First-principles data

HSE06//r2SCAN+rVV10 predicts that H-terminated Si(111) (one H per top Si atom) with 1.7 HCl per nm² adsorbed (1.15 nm² cell) (remark: a rebuilt layer, which a real surface needn't reach; r2SCAN+rVV10 missed its lab check on level shifts) has a slab VBM vs. vacuum of -5.68 eV and a slab EC relative to the vacuum level of -3.90 eV.

r2SCAN+rVV10 predicts that an inhibitor layer of (dimethylamino)trimethylsilane (bound by SiMe3(NMe2) + H* → SiC3H9* + C2H7N) on OH-terminated amorphous SiO₂ (4.1 OH nm⁻²) (1.45 nm² cell, 0.7 molecules per nm²) (remark: one patch of a glass that a learned potential made; the slab has a lower form) has a HOMO level of the slab relative to vacuum of -7.62 eV and a lowest unoccupied eigenvalue of the slab, aligned to the vacuum level of -1.82 eV.

HSE06//r2SCAN+rVV10 predicts that initially bare Ge(100), with buckled dimers (p(2×2)), after adsorbing 6.3 F per nm² (1.28 nm² cell) (remark: r2SCAN+rVV10 missed its lab check on level shifts) has a slab VBM vs. vacuum of -7.54 eV and a slab EC relative to the vacuum level of -5.86 eV.

r2SCAN+rVV10 gives hydroxyl-terminated monoclinic HfO₂(001) with 7.6 bridging OH/nm², loaded with 3.8 HF/nm² (1.05 nm² cell) a slab VBM vs. vacuum of -7.29 eV and a slab EC relative to the vacuum level of -2.58 eV.

HSE06//r2SCAN+rVV10 predicts that monolayer MoS2, after replacing 0.7 S per nm² by O (1.40 nm² cell) has a slab VBM vs. vacuum of -6.40 eV and a slab EC relative to the vacuum level of -4.35 eV.

r2SCAN+rVV10 predicts that the reaction N-SiH2I* + N → N-SiHI* + NH (hydrogen abstraction by a radical; following N-H* + SiH2I2 → N-SiH2I* + HI; the grafted Si is bonded to one NH of the surface) on (0001)-oriented beta-Si₃N₄ with surface concentrations of 6.0 NH₂/nm2 and 6.0 NH/nm2 (1.50 nm² cell) has an ε_HOMO of the product slab relative to the vacuum level after removal of any volatile product of -4.86 eV, an E_LUMO of the reacted slab vs. vacuum (any gas-phase product removed) of -2.99 eV and a Δμ⊥ per cell after the step vs. the surface before it (positive outward, any gas product removed) of -0.05 e Å.

r2SCAN+rVV10 gives the etch step (*Ge)(*GeF)(*Si)SiF + HF(g) → (*Ge)(*GeF)SiF2 + *SiH (HF breaking the Si-Si back bond) on dimerized Si₀.₅Ge₀.₅(100)-(2×1) with all dimer atoms singly capped by fluorine (at the Si that starts bonded to F at 1.59, Si at 2.35, Ge at 2.39 and Ge at 2.47 Å, whose 2.35 Å bond breaks, 1.22 nm² cell) (remark: its k-points omit Γ, so the gap may be too wide; one random arrangement of the alloy) a HOMO level of the slab before the etch step (E_vac = 0) of -7.05 eV and a vacuum-aligned LUMO level of the starting slab of -5.64 eV.

r2SCAN+rVV10 predicts that the reaction O-H* + SiMe3(NMe2) → O-SiMe3* + HNMe2 (first ligand exchange) on hydroxylated monoclinic ZrO2(-111), with 2.3 terminal OH, 2.3 bridging OH and 2.3 H2O per nm² (1.33 nm² cell) has an E_HOMO (slab, vs. vacuum, before reaction) of -6.65 eV, an E_LUMO − E_vac of the slab before reaction of -2.17 eV, an ε_HOMO of the product slab relative to the vacuum level after removal of any volatile product of -6.38 eV and an E_LUMO of the reacted slab vs. vacuum (any gas-phase product removed) of -1.91 eV.

r2SCAN+rVV10 gives an inhibitor layer of butanoic acid (bound by nPrCOOH + OH* → C4H7O2* + H2O) on OH-terminated amorphous Al₂O₃ (7.2 OH nm⁻²) (1.11 nm² cell, 0.9 molecules per nm²) (remark: one patch of a glass that a learned potential made; the slab has a lower form) a HOMO level of the slab relative to vacuum of -6.07 eV and a lowest unoccupied eigenvalue of the slab, aligned to the vacuum level of -1.47 eV.